Computed values

compound  case  method  remark  result
amorphous In-Ga-Zn oxide (In:Ga:Zn = 1:3:6)  Ga atom (bonded to 4 O; 3.60 Å from the defect) at an O vacancy (charge 0; the missing O was bonded to 1 Ga and 3 Zn; nearest metals Zn at 1.7 Å, Zn at 1.7 Å, Zn at 1.9 Å, Ga at 2.1 Å and Ga at 3.3 Å)  r2SCAN meta-GGA  not checked against measurements; a learned potential made the glass; with the core hole its sign may differ  initial-state Ga 1s core-level shift (CLS) from the mean Ga binding energy in the defect-free film -0.25 eV; initial-state Ga 1s core-level shift (CLS) from the same atom's binding energy in the pristine structure 0.05 eV
amorphous In-Ga-Zn-O (In:Ga:Zn = 1:4:1)  Ga atom (with a share of the trapped electrons; neighbours O at 1.91, 1.98 and 2.02 Å; nearest metal Ga at 2.65 Å; 1.55 Å from the defect) at an O vacancy holding one H (charge -1; as H on metal; the missing O was bonded to 2 Ga and 1 Zn; nearest metals Ga at 1.5 Å, Ga at 1.5 Å, Zn at 2.1 Å, Zn at 3.5 Å and Zn at 3.6 Å)  r2SCAN meta-GGA  not checked against measurements; a learned potential made the glass; metals trap two of the electrons, and in HSE06 such forms are almost never as stable as charge +1; without the cell's charged background, about 0.2 eV higher per unit of positive charge; with the core hole its sign may differ  initial-state Ga 1s core-level shift (CLS) from the mean Ga binding energy in the defect-free film -0.07 eV; initial-state Ga 1s core-level shift (CLS) from the same atom's binding energy in the pristine structure -0.18 eV
amorphous Ga-Zn oxide (Ga:Zn = 1:1)  Ga atom (bonded to 5 O; to 4 O without the defect; 3.79 Å from the defect) at interstitial H (charge -1; as H on metal; nearest metals Ga at 1.5 Å, Zn at 2.1 Å, Ga at 2.7 Å, Zn at 2.9 Å and Ga at 3.1 Å)  r2SCAN meta-GGA  not checked against measurements; a learned potential made the glass; usually not the lowest form at this charge; without the cell's charged background, about 0.2 eV higher per unit of positive charge; with the core hole its sign may differ  initial-state Ga 1s core-level shift (CLS) from the mean Ga binding energy in the defect-free film -0.11 eV; initial-state Ga 1s core-level shift (CLS) from the same atom's binding energy in the pristine structure -0.11 eV
non-crystalline Ga-Zn oxide of metal composition Ga:Zn = 5:1  Ga atom (bonded to 5 O; to 4 O without the defect; 3.57 Å from the defect) at interstitial H (charge -1; as a hydroxyl; nearest metals Ga at 2.2 Å, Zn at 2.5 Å, Ga at 2.5 Å, Ga at 2.7 Å and Ga at 3.1 Å)  r2SCAN meta-GGA  not checked against measurements; a learned potential made the glass; metals trap two of the electrons; includes a lasting rearrangement of the glass; without the cell's charged background, about 0.2 eV higher per unit of positive charge; with the core hole its sign may differ  initial-state Ga 1s core-level shift (CLS) from the mean Ga binding energy in the defect-free film -0.62 eV; initial-state Ga 1s core-level shift (CLS) from the same atom's binding energy in the pristine structure -0.49 eV
non-crystalline Ga-Zn oxide of metal composition Ga:Zn = 2:1  Ga atom (neighbours O at 1.82, 1.85, 1.90 and 1.91 Å; nearest metal Ga at 3.02 Å; 2.16 Å from the defect) at an O vacancy (charge +2; the missing O was bonded to 2 Ga and 2 Zn; nearest metals Ga at 2.2 Å, Zn at 2.4 Å, Ga at 2.4 Å, Zn at 2.7 Å and Zn at 2.8 Å)  r2SCAN meta-GGA  not checked against measurements; a learned potential made the glass; without the cell's charged background, about 0.2 eV higher per unit of positive charge; with the core hole its sign may differ  initial-state Ga 1s core-level shift (CLS) from the mean Ga binding energy in the defect-free film 0.71 eV; initial-state Ga 1s core-level shift (CLS) from the same atom's binding energy in the pristine structure 0.67 eV
amorphous InGaZnO4  Ga atom (bonded to 5 O; 3.42 Å from the defect) at an O vacancy (charge +2; the missing O was bonded to 3 In; nearest metals In at 2.1 Å, In at 2.2 Å, In at 2.4 Å, Ga at 3.2 Å and In at 3.3 Å)  r2SCAN meta-GGA  not checked against measurements; a learned potential made the glass; without the cell's charged background, about 0.2 eV higher per unit of positive charge; with the core hole its sign may differ  initial-state Ga 1s core-level shift (CLS) from the mean Ga binding energy in the defect-free film 0.15 eV; initial-state Ga 1s core-level shift (CLS) from the same atom's binding energy in the pristine structure 0.13 eV
non-crystalline In-Ga oxide of metal composition In:Ga = 1:2  Ga atom (bonded to 4 O; 3.70 Å from the defect) at an O vacancy (charge +2; the missing O was bonded to 2 In and 1 Ga; nearest metals Ga at 2.1 Å, In at 2.2 Å, In at 2.4 Å, Ga at 2.9 Å and Ga at 3.4 Å)  r2SCAN meta-GGA  not checked against measurements; a learned potential made the glass; without the cell's charged background, about 0.2 eV higher per unit of positive charge; with the core hole its sign may differ  initial-state Ga 1s core-level shift (CLS) from the mean Ga binding energy in the defect-free film -0.20 eV; initial-state Ga 1s core-level shift (CLS) from the same atom's binding energy in the pristine structure -0.09 eV
amorphous Ga-Zn oxide (Ga:Zn = 1:2)  Ga atom (neighbours O at 1.81, 1.84, 1.87 and 1.88 Å; nearest metal Zn at 2.68 Å), defect-free, quenched sample 6  r2SCAN meta-GGA  not checked against measurements; a learned potential made the glass  initial-state Ga 1s core-level shift (CLS) from the mean Ga binding energy in the defect-free film 0.14 eV
non-crystalline In-Ga oxide of metal composition In:Ga = 1:5  Ga atom (bonded to 4 O; 3.62 Å from the defect) at interstitial H (charge -1; as a hydroxyl; nearest metals Ga at 2.3 Å, Ga at 2.8 Å, Ga at 2.8 Å, Ga at 2.8 Å and Ga at 3.2 Å)  r2SCAN meta-GGA  not checked against measurements; a learned potential made the glass; the structure isn't a minimum in HSE06; metals trap two of the electrons, and in HSE06 such forms are almost never as stable as charge +1; without the cell's charged background, about 0.2 eV higher per unit of positive charge; with the core hole its sign may differ  initial-state Ga 1s core-level shift (CLS) from the mean Ga binding energy in the defect-free film -0.28 eV; initial-state Ga 1s core-level shift (CLS) from the same atom's binding energy in the pristine structure -0.03 eV
amorphous Ga2O3  Ga atom (bonded to 4 O; 3.74 Å from the defect) at interstitial H (charge -1; as H on metal; nearest metals Ga at 1.5 Å, Ga at 2.4 Å, Ga at 3.1 Å, Ga at 3.2 Å and Ga at 3.3 Å)  r2SCAN meta-GGA  not checked against measurements; a learned potential made the glass; usually not the lowest form at this charge; without the cell's charged background, about 0.2 eV higher per unit of positive charge; with the core hole its sign may differ  initial-state Ga 1s core-level shift (CLS) from the mean Ga binding energy in the defect-free film 0.00 eV; initial-state Ga 1s core-level shift (CLS) from the same atom's binding energy in the pristine structure -0.10 eV
non-crystalline In-Ga oxide of metal composition In:Ga = 2:1  Ga atom (bonded to 5 O; 3.35 Å from the defect) at an O vacancy (charge +2; the missing O was bonded to 3 In; nearest metals In at 2.3 Å, In at 2.6 Å, Ga at 2.9 Å, In at 3.3 Å and Ga at 3.4 Å)  r2SCAN meta-GGA  not checked against measurements; a learned potential made the glass; without the cell's charged background, about 0.2 eV higher per unit of positive charge; with the core hole its sign may differ  initial-state Ga 1s core-level shift (CLS) from the mean Ga binding energy in the defect-free film 0.13 eV; initial-state Ga 1s core-level shift (CLS) from the same atom's binding energy in the pristine structure 0.07 eV
amorphous In-Ga oxide (In:Ga = 1:1)  Ga atom (bonded to 5 O; 3.80 Å from the defect) at an O vacancy (charge +2; the missing O was bonded to 1 In and 2 Ga; nearest metals Ga at 1.8 Å, Ga at 2.3 Å, In at 2.5 Å, In at 3.1 Å and In at 3.4 Å)  r2SCAN meta-GGA  not checked against measurements; a learned potential made the glass; without the cell's charged background, about 0.2 eV higher per unit of positive charge; with the core hole its sign may differ  initial-state Ga 1s core-level shift (CLS) from the mean Ga binding energy in the defect-free film -0.04 eV; initial-state Ga 1s core-level shift (CLS) from the same atom's binding energy in the pristine structure 0.13 eV